Calculated properties

| Crystal | Space group | System | Functional | Remark | Result | observed |
|---|---|---|---|---|---|---|
| Ba<sub>2</sub>ThO<sub>4</sub> | Pbam, #55 | (010) face | DFT (r2SCAN) | - | adsorption energy of whole H2 in r2SCAN -0.12 eV | - |
| CaB<sub>3</sub>N | P2<sub>1</sub>/c, #14 | - | DFT (r2SCAN) | - | density 2.83 g/cm³; energy above competing phases 160 meV/atom; cohesive energy 5.78 eV/atom | - |
| Pt<sub>5</sub>SnBi | I4/mmm, #139 | (001) face | RPBE | on (001), nearest to Pt | barrier to splitting gaseous O2 in RPBE 0.36 eV; barrier to splitting adsorbed O2 in RPBE 0.44 eV; transition-state energy for splitting O2 in RPBE 0.36 eV; energy of O2's fragments side by side in RPBE -1.31 eV | - |
| Sr<sub>3</sub>Al<sub>2</sub>Mo<sub>3</sub>O<sub>6</sub>N<sub>6</sub> | Ia-3, #206 | (100) face | DFT (r2SCAN) | may be polar | surface energy 1.13 J/m2 | - |
| OsPd11Au4Sn16 | C2/m | (110) surface | DFT (r2SCAN) | - | surface energy 0.93 J/m2 | - |
| orthorhombic LuAlO<sub>3</sub> | - | - | DD-r²SCANH with spin-orbit coupling | - | excess of the least direct gap over the band gap by DD-r2SCANH 0.00 eV | - |
| Pd<sub>7</sub>Al | Fm-3m, #225 | B at an interstitial site (B<sub>i</sub>) | DFT (r2SCAN) | - | binding energy of one added B atom 0.83 eV; volume that one added B atom takes up 10.2 Å³; change of the cell's net moment with one B atom added 0.00 μB | - |
| Ba2Au2Ge | Cmcm | - | DFT (r2SCAN) | - | energy of formation -0.71 eV/atom | - |
| Cr<sub>2</sub>B<sub>3</sub> | Cmcm, #63 | - | a learned potential, on slabs that it relaxed and DFT didn't | - | mean surface energy of the equilibrium shape, from slabs that a learned potential relaxed and DFT didn't 2.58 J/m²; share of the equilibrium shape on its main form of face, from slabs that a learned potential relaxed and DFT didn't 66 %; flatness of the equilibrium shape, from slabs that a learned potential relaxed and DFT didn't 1.07; elongation of the equilibrium shape, from slabs that a learned potential relaxed and DFT didn't 1.1; sphericity of the equilibrium shape, from slabs that a learned potential relaxed and DFT didn't 0.89 | - |
| graphite (C) | P63/mmc | - | r²SCAN+D4 | - | bulk modulus 162 GPa | bulk modulus 33.8 GPa (graphite, 298 K, X-ray compression) |
| HfMo2O8 | P-3m1 | - | r²SCAN+rVV10 | - | volume 15.3 Å³/atom | - |
| NaSnOF3 | P21/c | - | hybrid DFT (HSE06) | - | calculated band gap 4.55 eV | - |
| CaMgPCl | P-3m1, #164 | - | hybrid DFT (HSE06) | - | energy of formation -1.63 eV/atom | - |
| FeRuPtGe | Pmn21 | (100) surface | DFT (r2SCAN) | - | surface energy 1.20 J/m2 | - |
| BAs | R3m | interstitial H | r²SCAN, against HSE06's band edges | - | defect's acceptor level, above the valence-band top 0.67 eV; defect's deepest level, from the nearer band edge 0.67 eV; formation energy of interstitial H⁺ at the valence-band top 2.62 eV | - |
| NaCa3CoO6 | R-3c | - | DFT (r2SCAN) | - | energy of formation -2.33 eV/atom | - |